{"formula": "YNiBi", "sg": "F-43m", "case": "lattice parameters set to YPdBi values", "xc": "vdW-DF2", "lowest optical phonon frequency at Γ (imaginary shown as negative) [cm⁻¹]": 103.6}
{"formula": "Si5C4Ge", "sg": "I-4", "case": "(001) plane strained biaxially by +1%, remaining dimensions unchanged", "xc": "vdW-DF-cx", "theoretical smallest valence-to-conduction band gap at the same k-point [eV]": 1.130}